Computed values

half-Heusler HfCoBi, gap: G0W0, wavelength: 365, period: 100, width: 30, height: 150; r2SCAN with the gap of G₀W₀@r2SCAN, with independent particles; refractive index n of the film at 365 nm: 4.08; k (film, λ = 365 nm): 3.09